clean (110)-oriented NiAl surface, In atom (in C2H6In; bonded to 2 C, and to 2 Ni and 2 Al of the surface) of reacted InMe3 (split into C2H6In (on Al and Ni) and CH3 (on Al and Ni)), 1.08 nm⁻² coverage by RPBE ΔSCF on r2SCAN+rVV10 geometries (remark: its lab check passed, but had no case like this; its calibration, in a metal, may not carry over; other products may be lower) => core-level In 3d5/2 binding energy (from the Fermi level, calibrated to one measured line) 443.68 eV